Calculated properties

[r2SCAN] chalcopyrite cadmium tin arsenide(110) slab (I-42d), 6.5 Å film: γ_surf = 0.59 J m⁻²
[vdW-DF-C09] orthorhombic SrTe6Zr (Amm2), 2D slab, 1 layer (remark: doubtful): electron work function = 4.55 eV
[revTPSS] lautite (AsCuS), neutral As vacancy (V_As), 24-atom cell, from the pure elements (remark: doubtful: it includes the strain energy of another functional's geometry): formation energy = 1.15 eV
[PBEsol] trigonal zinc silicon nitride(11-20) slab (P3m1), 7.7 Å film: ionization potential (IP) = 5.23 eV
[r2SCAN] tetragonal C2NbSiTa2 (I4mm), substitutional Hf on the Nb site (Hf_Nb), 1 in 5: electronic DOS in a window of about ±0.4 eV centered on the Fermi energy = 0.283 states/eV per atom
[optB88-vdW] GeSb2Te4 (R-3m): electronic DOS in a window of about ±0.4 eV centered on the Fermi energy = 0.493 states/eV per atom
[LDA] rhombohedral Ga2N5Sc3 (R-3m): orientationally averaged electronic relative permittivity ε_r,∞ = 9.411, n_avg (long-wavelength limit, mean over directions) = 3.068
[r2SCAN+SOC] orthorhombic C2NbTa (Pmma), substitutional Pb on the Nb site (Pb_Nb), 1 in 8 (remark: doubtful: it includes the strain energy of another functional's geometry): ΔE_sub = 8.19 eV
[r2SCAN] β-copper(I) tetraiodomercurate(II), (101) surface, 5.4 Å film: γ_surf = 0.11 J m⁻²
[rev-vdW-DF2] monoclinic GaS2Sb3Se2Te2 (Cm) (remark: doubtful: the cell and its end members may not have kept one structure): formation energy referenced to the Cm phases of Sb3GaSe4Te2 and Sb3GaS4Te2 = 15.01 meV atom⁻¹
[PBEsol] PdSn4 (Ccce), (001) surface, 9.6 Å film: electron work function = 4.44 eV
[PBE] monoclinic ZrO2 (P21/c), (100) surface, 5.1 Å film: ionization potential (IP) = 7.33 eV
[PBE] beta-silicon nitride, neutral H in an interstitial position (H_i), 28-atom cell (remark: doubtful): total spin magnetic moment of the cell = 1.001 μ_B
[PBEsol] monoclinic HfS4Sn (C2/m), 2D slab, 1 layer: EA = 6.29 eV
[PBE] monoclinic GeNa4O6Si (Cm): incompressibility = 57 GPa
[r2SCAN] monoclinic As5In6Sb (Pm), neutral In vacancy (V_In) (site 5 of 6), 24-atom cell: mean outward relaxation of the nearest neighbours around the defect = -0.192 angstrom, max. displacement of host atoms = 0.255 angstrom
[LDA] ZrSiO4 (I41/amd): ΔH_f = -3.56 eV atom⁻¹ [expt.: formation enthalpy -2033.4 kJ/mol (zircon, 298 K)]
[PBE] simple cubic germanium(111) slab (Pm-3m), 7.7 Å film: calculated E_gap = 0.00 eV
[PW91] cristobalite-type BPO4 (I-4), neutral P vacancy, 30-atom cell, from the pure elements (remark: doubtful: it includes the strain energy of another functional's geometry): formation energy = 11.57 eV
[PBE] orthorhombic HfNTi (Cmmm): ΔH_f = -1.29 eV atom⁻¹
[PET-OMat-S (machine-learned potential)] monoclinic CoFe2Ni3 (C2) (remark: without LO-TO splitting): top zone-centre optical mode = 283 1/cm
[r2SCAN] Al2AsSb (C222), neutral Sb vacancy (site 1 of 2), 24-atom cell, from the pure elements (remark: doubtful: it includes the strain energy of another functional's geometry): formation energy = 3.84 eV
[PET-OMat-S (machine-learned potential)] TaW3Si8 (Fmmm), Ga substituting for Si (next to 5 Si and 5 W), 1 in 16: ΔE_sub = 0.72 eV
[PBEsol+D3(BJ)] monoclinic Al2As4Ga2InP (Cm) (remark: doubtful: it includes the strain energy of another functional's geometry): ΔH_f = -0.27 eV atom⁻¹